compound & space group & functional & remark & result \\
\hline
SnP4O12 & C2/c & r2SCAN meta-GGA & - & formation enthalpy -2.16 eV per atom \\
cubic K6SrBr8 & No. 225 & r2SCAN+rVV10 & - & minimum strontium–bromine bond distance d_min 3.04 Å; minimum potassium–bromine bond distance d_min 3.27 Å \\
Ag7Zn2Al3 & P2/m & r2SCAN meta-GGA & - & Ag 4d contribution to N(E_F) in states per eV per Ag atom 0.048; Zn 3d contribution to N(E_F) in states per eV per Zn atom 0.007; Al 3p contribution to N(E_F) in states per eV per Al atom 0.41 \\
trigonal PbNiAtO6 & No. 149 & r2SCAN+U & - & net magnetic moment μ 0.00 μ_B/atom \\
hexagonal Zr6TiAs2 & No. 189 & r2SCAN meta-GGA & - & bare conduction-electron plasma energy E_p 1.65 eV; minimum principal-axis bare plasma energy ħω_p,min 1.53 eV; lowest plasmon energy 17.63 eV; −ε_1/ε_2 at 633 nm 0.12; solar absorptivity of the opaque material 41 %; daylight transmission at 10 nm thickness 22 % \\
Ti2VCuN & P4/mmm & r2SCAN meta-GGA & - & absolute value of the nuclear quadrupole coupling constant of vanadium 12.0 MHz; maximum vanadium nuclear quadrupole resonance (NQR) frequency 2.57 MHz; principal EFG component V_zz at the Cu site -0.86 ×10²¹ V/m²; η_Q(Cu) 0.00; absolute value of the nuclear quadrupole coupling constant of copper 4.58 MHz; maximum copper nuclear quadrupole resonance (NQR) frequency 2.29 MHz \\
tetragonal MnPt5Ga & No. 123 & r2SCAN meta-GGA & - & λ at the reflectance dip 520 nm; reflectance at the local minimum of the reflection spectrum 59 % \\
monoclinic ScHf3Zr6 & No. 12 & r2SCAN meta-GGA & - & atomic volume 23.1 A^3/atom \\
Sc5Ir4Cu & P4/mmm & r2SCAN meta-GGA & - & Bader partial charge averaged over Sc sites 1.61 e; Bader partial charge averaged over Ir sites -1.71 e; Bader partial charge averaged over Cu sites -1.22 e \\
monoclinic C5H3ClCuNS & No. 14 & HSE06 hybrid DFT & - & calculated min. direct gap 2.27 eV; calculated E_g^SOC 2.26 eV \\
orthorhombic Sc2TiNi2 & No. 71 & r2SCAN meta-GGA & - & bare conduction-electron plasma energy E_p 3.04 eV; minimum principal-axis bare plasma energy ħω_p,min 2.94 eV; lowest plasmon energy 14.11 eV; −ε_1/ε_2 at 633 nm 0.33; solar absorptivity of the opaque material 40 %; daylight transmission at 10 nm thickness 29 % \\
orthorhombic Ca2PtZn5 & No. 63 & r2SCAN meta-GGA & metallic, and in good metals electrons carry most of the heat & Pugh ratio (K/G) 3.13; P-wave velocity V_P 3.82 km/s; transverse sound velocity 1.81 km/s; mean sound velocity v_m 2.04 km/s; Debye temperature T_D 227 K; minimum lattice thermal conductivity 0.58 W/(m·K) \\
Nb3V5 & Cmmm & r2SCAN meta-GGA & - & net magnetic moment μ 0.00 μ_B/atom \\
tetragonal Sc5Mg2Ni2Pd & No. 127 & r2SCAN meta-GGA & - & hyperbolic bandwidth 0.00 eV; interband ε_2 averaged over 800–2500 nm 44 \\
monoclinic Ta7Nb3 & No. 11 & r2SCAN meta-GGA & - & calculated band-gap energy 0.00 eV \\
trigonal RhSeF & No. 156 & r2SCAN+rVV10 & - & Pugh ratio (K/G) 1.85; P-wave velocity V_P 3.83 km/s; transverse sound velocity 2.15 km/s; mean sound velocity v_m 2.39 km/s; Debye temperature T_D 282 K; minimum lattice thermal conductivity 0.71 W/(m·K) \\
tetragonal Fe2Rh5Zn & No. 139 & r2SCAN meta-GGA & - & maximum sphere-projected spin moment 3.26 Bohr magnetons \\
trigonal Zr3NbSn2C2 & No. 156 & r2SCAN meta-GGA & - & volume-normalized absorption cross section of a small nanosphere in water (400–700 nm) 13 μm²/μm³; volume-normalized absorption cross section of a small nanosphere in water (700–1350 nm) 6.6 μm²/μm³ \\
hexagonal BaC8 & No. 191 & r2SCAN meta-GGA & - & D(E_F) 0.21 per eV per atom \\
orthorhombic CaLa6Co2 & No. 71 & r2SCAN meta-GGA & - & net magnetic moment μ 0.00 μ_B/atom \\
monoclinic Li3Bi2NpSe6 & No. 12 & r2SCAN meta-GGA & - & n-type DOS effective mass 1.3 m0; effective conduction band density of states (300 K) 3.8e+19 per cm³; separation between the lowest conduction band and the next one of the same spin 0.04 eV; effective mass of holes 18 m0; hole density-of-states effective mass 11 m0; effective DOS N_v (T = 300 K) 8.6e+20 per cm³ \\
tetragonal VNiZn2 & No. 99 & r2SCAN meta-GGA & - & λ at the reflectance dip 620 nm; reflectance at the local minimum of the reflection spectrum 53 % \\
monoclinic Ti4GeAs7 & No. 6 & r2SCAN meta-GGA & - & worst-axis ρ_0λ 156 ×10⁻¹⁶ Ω m² \\
monoclinic C20H12CuN2O4 & No. 15 & r2SCAN+rVV10 & - & principal EFG component V_zz at the N site -5.56 ×10²¹ V/m²; η_Q(N) 0.02; absolute value of the nuclear quadrupole coupling constant of nitrogen 2.75 MHz; maximum nitrogen nuclear quadrupole resonance (NQR) frequency 2.08 MHz; principal EFG component V_zz at the Cu site -4.75 ×10²¹ V/m²; η_Q(Cu) 0.23 \\